First-principles data

## α-cristobalite SiO2(101) with 2.4 OSiMe3 and 2.4 OH per nm², surface C atom (bonded to 3 H, and to F of the adsorbate; 0.9 Å below the adsorbate-free surface's top heavy atom) beside reacted F2 (split into F (on Si) and CH3F (with CH3 from the slab, with no bond to the surface)), coverage 0.61 per nm²
HSE06 ΔSCF on r2SCAN+rVV10 geometries results
remark: its lab check passed, but had no case like this; one of several forms of this termination; other products may be lower
core-level C 1s binding energy (from the vacuum level of the adsorbate-free surface, calibrated to one measured line): 292.14 eV